DFT results

According to r2SCAN, ilmenite-type MgSiO₃ has a density of 3.81 g/cm³, an energy above competing phases of 109 meV/atom and a cohesive energy of 5.94 eV/atom. In experiments on it, the density is 3.8 g/cm³ (akimotoite).

At the PBEsol level, Ac₂AsO₂ [Cmce] shows a density of 7.79 g/cm³.

According to r²SCAN+rVV10, ordered GaZr₀.₅Ti₀.₅Se [P4mm] has a density of 6.69 g/cm³, a cohesive energy of 4.69 eV/atom and a states at Fermi level of 0.485 per eV per atom.

At the LDA level, La₄Na₃K₃O₉ [R3m] shows a density of 4.77 g/cm³.